Relaxed structures from a DFT study of these cases:
- the sublimation In2(C12H26N2O2)2(Me)2(s) → In2(C12H26N2O2)2(Me)2(g) (C12H26N2O2 has SMILES CN(C)CCN(CC(C)(C)[O-])CC(C)(C)[O-]); molecular crystal, hypothetical packing copied from the Al analogue
- the sublimation 1/2 In2(C12H26N2O2)2(Me)2(s) → InC13H29N2O2(g) (C12H26N2O2 has SMILES CN(C)CCN(CC(C)(C)[O-])CC(C)(C)[O-]); molecular crystal, hypothetical packing copied from the Al analogue
- solid In2(C12H26N2O2)2(Me)2 (C12H26N2O2 has SMILES CN(C)CCN(CC(C)(C)[O-])CC(C)(C)[O-]); molecular crystal, hypothetical packing copied from the Al analogue
- gaseous In2(C12H26N2O2)2(Me)2 (C12H26N2O2 has SMILES CN(C)CCN(CC(C)(C)[O-])CC(C)(C)[O-]); hypothetical packing copied from the Al analogue
- gaseous InC13H29N2O2, the monomer of In2(C12H26N2O2)2(Me)2 (C12H26N2O2 has SMILES CN(C)CCN(CC(C)(C)[O-])CC(C)(C)[O-]); hypothetical packing copied from the Al analogue

They can include metastable forms, forms that only their symmetry keeps from distorting, and reference structures, such as a clean host or a free molecule. Many lattices were held, and may come from another functional.

The crystal (InC13H29N2O2), relaxed in rev-vdW-DF2 with the lattice free:
{"group": "P2_1/c", "cell": {"a": 8.314, "b": 15.493, "c": 12.968, "beta": 103.56}, "sites": [["C", "4e", 0.0018, 0.6181, 0.6414], ["C", "4e", 0.1176, 0.7355, 0.3832], ["C", "4e", 0.1609, 0.5047, 0.43], ["C", "4e", 0.1659, 0.0879, 0.3337], ["C", "4e", 0.1918, 0.6523, 0.0254], ["C", "4e", 0.2565, 0.7056, 0.9434], ["C", "4e", 0.2569, 0.0804, 0.6424], ["C", "4e", 0.2926, 0.1338, 0.9364], ["C", "4e", 0.2963, 0.2261, 0.9791], ["C", "4e", 0.349, 0.0973, 0.3318], ["C", "4e", 0.3738, 0.0669, 0.2242], ["C", "4e", 0.4027, 0.7344, 0.4953], ["C", "4e", 0.4125, 0.1919, 0.3499], ["H", "4e", 0.0112, 0.1039, 0.777], ["H", "4e", 0.0124, 0.7245, 0.8423], ["H", "4e", 0.02, 0.6881, 0.6355], ["H", "4e", 0.0465, 0.5386, 0.4349], ["H", "4e", 0.0735, 0.6905, 0.4366], ["H", "4e", 0.0835, 0.6148, 0.9836], ["H", "4e", 0.0853, 0.1273, 0.2717], ["H", "4e", 0.1151, 0.5859, 0.6312], ["H", "4e", 0.1301, 0.0195, 0.3208], ["H", "4e", 0.1441, 0.1068, 0.4112], ["H", "4e", 0.1542, 0.6938, 0.085], ["H", "4e", 0.1612, 0.698, 0.3227], ["H", "4e", 0.1622, 0.0424, 0.5875], ["H", "4e", 0.1813, 0.2397, 0.4422], ["H", "4e", 0.1901, 0.5225, 0.353], ["H", "4e", 0.2054, 0.1436, 0.6558], ["H", "4e", 0.2626, 0.528, 0.4947], ["H", "4e", 0.2859, 0.6063, 0.067], ["H", "4e", 0.2925, 0.1021, 0.1582], ["H", "4e", 0.2931, 0.0454, 0.7179], ["H", "4e", 0.3031, 0.224, 0.0651], ["H", "4e", 0.313, 0.1344, 0.8545], ["H", "4e", 0.3263, 0.2355, 0.2958], ["H", "4e", 0.3416, 0.5022, 0.7138], ["H", "4e", 0.3683, 0.6931, 0.5567], ["H", "4e", 0.3962, 0.0969, 0.9855], ["H", "4e", 0.4217, 0.6919, 0.4308], ["H", "4e", 0.4675, 0.6957, 0.172], ["H", "4e", 0.4962, 0.5751, 0.2804], ["In", "4e", 0.4702, 0.0908, 0.5746], ["N", "4e", 0.14, 0.0883, 0.9404], ["N", "4e", 0.437, 0.2215, 0.4615], ["O", "4e", 0.304, 0.6505, 0.8682], ["O", "4e", 0.447, 0.0459, 0.4138]]}

A free molecule (26 C, 58 H, 2 In, 4 N and 4 O atoms), relaxed in rev-vdW-DF2:
94
pbc="F F F"
H -5.742 2.338 4.188
H -4.051 1.842 4.52
H -4.904 2.884 5.678
H -4.769 5.885 3.653
H -5.334 5.167 5.184
H -6.183 4.779 3.655
H 5.742 -2.338 -4.188
H 4.051 -1.842 -4.52
H 4.904 -2.884 -5.678
H 4.769 -5.885 -3.653
H 5.334 -5.167 -5.184
H 6.183 -4.779 -3.655
H -0.974 5.43 -1.191
H -2.299 4.941 -2.297
H -0.597 4.597 -2.72
H -1.039 2.212 -3.019
H -2.774 2.389 -2.622
H -1.753 1.209 -1.736
H 0.974 -5.43 1.191
H 2.299 -4.941 2.297
H 0.597 -4.597 2.72
H 1.039 -2.212 3.019
H 2.774 -2.389 2.622
H 1.753 -1.209 1.736
H -3.448 -1.019 -0.957
H -4.419 -1.286 0.521
H -2.937 -2.24 0.25
H -1.935 -1.578 2.375
H -3.376 -0.614 2.841
H -1.742 0.119 2.857
H 3.448 1.019 0.957
H 4.419 1.286 -0.521
H 2.937 2.24 -0.25
H 1.935 1.578 -2.375
H 3.376 0.614 -2.841
H 1.742 -0.119 -2.857
H -3.901 4.598 2.02
H -4.815 3.074 2.032
H 3.901 -4.598 -2.02
H 4.815 -3.074 -2.032
H -2.615 2.011 3.043
H -1.824 3.537 2.634
H 2.615 -2.011 -3.043
H 1.824 -3.537 -2.634
H -3.419 3.594 -0.423
H -2.108 4.36 0.519
H 3.419 -3.594 0.423
H 2.108 -4.36 -0.519
H -3.517 1.269 -0.418
H -4.188 1.213 1.224
H 3.517 -1.269 0.418
H 4.188 -1.213 -1.224
H 1.726 2.438 2.72
H 1.188 0.775 3.114
H 0.139 2.176 3.499
H -1.726 -2.438 -2.72
H -1.188 -0.775 -3.114
H -0.139 -2.176 -3.499
O -0.083 3.026 -0.658
O 0.083 -3.026 0.658
N -4.259 3.865 3.936
N 4.259 -3.865 -3.936
O -1.269 -0.111 0.248
O 1.269 0.111 -0.248
C -4.764 2.674 4.607
C -5.184 4.976 4.111
C 4.764 -2.674 -4.607
C 5.184 -4.976 -4.111
C -1.316 4.652 -1.89
C -1.772 2.208 -2.196
C 1.316 -4.652 1.89
C 1.772 -2.208 2.196
C -3.393 -1.246 0.119
C -2.403 -0.582 2.322
C 3.393 1.246 -0.119
C 2.403 0.582 -2.322
C -3.975 3.622 2.524
C 3.975 -3.622 -2.524
C -1.37 3.292 -1.178
C 1.37 -3.292 1.178
C -2.556 -0.189 0.845
C 2.556 0.189 -0.845
C -2.65 2.864 2.351
C 2.65 -2.864 -2.351
C -2.398 3.442 -0.018
C 2.398 -3.442 0.018
C -3.247 1.188 0.644
C 3.247 -1.188 -0.644
C 0.858 1.767 2.776
C -0.858 -1.767 -2.776
N -2.39 2.349 0.987
N 2.39 -2.349 -0.987
In -0.026 1.573 0.809
In 0.026 -1.573 -0.809

A free molecule (26 C, 58 H, 2 In, 4 N and 4 O atoms), relaxed in rev-vdW-DF2:
94
pbc="F F F"
H 4.953 4.167 4.494
H 3.652 3.1 5.117
H 5.341 2.541 5.148
H 5.583 1.908 1.591
H 6.433 1.84 3.159
H 6.159 3.423 2.362
H -2.289 -3.226 -6.04
H -2.845 -1.782 -5.133
H -3.951 -2.588 -6.265
H -4.922 -4.69 -5.742
H -3.333 -5.469 -5.461
H -4.588 -5.479 -4.178
H 0.399 5.874 -0.887
H 0.659 4.769 -2.269
H 2.01 5.134 -1.165
H -1.174 3.291 -1.598
H -1.581 4.31 -0.186
H -1.258 2.56 0.02
H -2.481 -4.871 1.596
H -0.919 -5.666 1.209
H -1.069 -4.624 2.654
H 0.81 -3.217 1.969
H 1.096 -4.165 0.48
H 0.854 -2.389 0.398
H -2.838 1.634 2.426
H -2.367 1.518 4.148
H -2.525 0.035 3.171
H -0.251 -0.7 3.69
H 0.063 0.722 4.737
H 1.174 0.315 3.394
H 2.387 -1.383 -1.867
H 1.933 -1.178 -3.585
H 2.144 0.257 -2.547
H -0.08 1.116 -3.022
H -0.464 -0.233 -4.141
H -1.555 0.159 -2.776
H 3.452 2.741 1.437
H 3.744 4.267 2.304
H -3.009 -4.67 -2.787
H -1.688 -4.062 -3.808
H 1.814 3.977 3.674
H 2.018 2.209 3.696
H -2.54 -1.659 -3.092
H -3.532 -2.494 -1.895
H 0.268 4.881 1.511
H 1.946 4.508 1.055
H -0.901 -4.583 -1.116
H -2.521 -4.063 -0.571
H -1.111 3.194 2.119
H -0.33 3.101 3.713
H 0.605 -2.914 -1.723
H -0.208 -2.638 -3.276
H 3.858 -0.021 0.28
H 2.804 -1.159 1.175
H 3.483 0.28 2.007
H -3.319 1.408 -0.482
H -3.961 -0.027 -1.339
H -4.299 0.196 0.402
O 1.305 2.643 -0.821
O -1.66 -2.395 1.361
N 4.44 2.494 3.253
N -3.674 -3.605 -4.449
O -0.577 0.664 1.42
O 0.166 -0.384 -0.825
C 4.603 3.109 4.564
C 5.717 2.418 2.556
C -3.161 -2.761 -5.52
C -4.147 -4.875 -4.983
C 0.924 4.962 -1.219
C -0.962 3.464 -0.531
C -1.387 -4.75 1.609
C 0.539 -3.312 0.906
C -2.206 1.089 3.146
C 0.118 0.338 3.704
C 1.783 -0.784 -2.566
C -0.501 0.1 -3.09
C 3.451 3.197 2.441
C -2.69 -3.804 -3.387
C 0.543 3.744 -0.366
C -0.985 -3.506 0.805
C -0.733 1.174 2.738
C 0.305 -0.826 -2.167
C 2.042 3.092 3.042
C -2.601 -2.568 -2.479
C 0.931 4.091 1.104
C -1.467 -3.749 -0.656
C -0.332 2.672 2.692
C -0.163 -2.307 -2.222
C 3.085 -0.104 1.057
C -3.549 0.339 -0.388
N 0.971 2.932 2.03
N -1.455 -2.556 -1.539
In 1.331 1.012 0.453
In -1.741 -0.732 0.141

A free molecule (13 C, 29 H, 1 In, 2 N and 2 O atoms), relaxed in rev-vdW-DF2:
47
pbc="F F F"
H 1.928 3.872 -0.013
H 2.543 2.42 0.84
H 3.674 3.462 -0.048
H 2.637 2.41 -3.357
H 3.712 3.483 -2.424
H 1.968 3.868 -2.552
H -1.08 -2.553 -3.343
H -2.545 -1.517 -3.356
H -2.647 -3.218 -2.82
H -3.667 -2.583 -0.719
H -3.607 -0.829 -1.047
H -2.88 -1.506 0.452
H -3.117 0.441 2.466
H -2.046 1.798 2.941
H -2.206 0.362 3.995
H 0.235 -0.033 4.005
H 0.542 1.395 2.97
H 1.167 -0.215 2.51
H 0.999 1.244 -2.338
H 0.369 2.254 -1.019
H 1.627 0.575 0.586
H 1.853 -0.443 -0.845
H -1.37 0.206 -1.827
H -0.004 -0.905 -2.14
H -2.012 0.501 0.385
H -0.649 1.58 0.749
H 1.883 -4.367 1.012
H 1.785 -3.578 2.624
H 2.672 -2.784 1.286
O -1.005 -2.989 -0.759
O -1.253 -1.392 2.25
N 2.491 2.227 -1.267
C 2.662 3.033 -0.064
C 2.707 3.039 -2.458
C -2.016 -2.318 -2.813
C -3.047 -1.68 -0.621
C -2.163 0.702 2.95
C 0.313 0.315 2.965
C 1.194 1.557 -1.3
C -1.719 -1.922 -1.361
C -1.005 -0.001 2.232
C 1.198 0.319 -0.393
C -0.808 -0.659 -1.427
C -0.982 0.527 0.766
C 1.805 -3.41 1.54
N -0.136 -0.29 -0.15
In -0.001 -2.4 0.936

A free molecule (13 C, 29 H, 1 In, 2 N and 2 O atoms), relaxed in rev-vdW-DF2:
47
pbc="F F F"
H -2.505 -2.331 1.326
H -1.576 -3.445 2.36
H -2.622 -2.199 3.113
H 0.925 -1.021 3.356
H 0.351 -2.696 3.517
H -0.527 -1.367 4.347
H 1.997 -3.136 0.085
H 3.512 -2.249 -0.29
H 2.676 -3.186 -1.563
H 2.605 -1.277 -3.026
H 3.353 -0.132 -1.877
H 1.757 0.227 -2.624
H 1.465 3.089 -2.808
H 0.939 4.311 -1.607
H -0.092 3.928 -3.018
H -1.122 3.771 -0.096
H -1.923 2.18 -0.262
H -2.044 3.365 -1.576
H -1.654 0.316 2.943
H -2.026 -0.13 1.263
H 0.718 0.872 2.252
H -0.567 1.833 1.51
H 2.436 -0.035 0.546
H 1.152 -1.218 0.987
H 1.82 1.582 -1.017
H 1.143 2.553 0.307
H -3.565 -0.809 -2.38
H -3.667 -0.377 -0.652
H -3.195 -2.042 -1.132
O 0.425 -1.809 -1.538
O -0.491 1.38 -2.417
N -0.794 -1.503 2.226
C -1.934 -2.41 2.262
C 0.025 -1.65 3.42
C 2.524 -2.547 -0.681
C 2.395 -0.568 -2.211
C 0.597 3.502 -2.274
C -1.367 2.964 -0.807
C -1.214 -0.124 2.012
C 1.679 -1.329 -1.08
C -0.117 2.388 -1.499
C -0.122 0.829 1.531
C 1.482 -0.499 0.225
C 0.895 1.809 -0.473
C -3.122 -0.979 -1.391
N 0.42 0.55 0.172
In -1.047 -0.382 -1.463

A free molecule (13 C, 29 H, 1 In, 2 N and 2 O atoms), relaxed in rev-vdW-DF2:
47
pbc="F F F"
H 2.322 2.408 1.429
H 3.643 1.724 0.44
H 2.917 3.304 -0.011
H 1.563 0.694 -2.332
H 3.211 0.865 -1.709
H 2.349 2.318 -2.319
H 0.498 -2.235 -3.47
H -1.084 -3.051 -3.259
H 0.414 -3.81 -2.642
H -0.481 -4.03 -0.411
H -2.054 -3.271 -0.8
H -1.051 -2.654 0.547
H -2.08 -0.355 3.824
H -1.92 -1.631 2.591
H -3.375 -0.587 2.612
H -3.085 1.897 2.231
H -1.588 2.565 1.543
H -1.616 2.037 3.242
H 0.553 3.308 -0.868
H 0.19 2.461 0.669
H -0.512 1.553 -2.178
H -1.626 2.165 -0.95
H -2.073 -0.997 -1.98
H -0.53 -0.371 -2.609
H -2.295 -1.004 0.344
H -2.85 0.66 0.088
H 3.029 -1.919 2.12
H 3.215 -0.18 2.492
H 3.905 -0.866 0.98
O 1.024 -1.871 -0.929
O -0.16 0.252 2.05
N 1.717 1.582 -0.414
C 2.708 2.299 0.406
C 2.232 1.36 -1.774
C -0.106 -2.852 -2.788
C -1.02 -3.072 -0.471
C -2.283 -0.608 2.773
C -1.986 1.806 2.232
C 0.436 2.311 -0.391
C -0.26 -2.142 -1.435
C -1.546 0.38 1.851
C -0.703 1.57 -1.094
C -1.012 -0.805 -1.719
C -1.972 0.044 0.375
C 3.064 -0.911 1.686
N -0.906 0.186 -0.63
In 1.187 -0.527 0.659
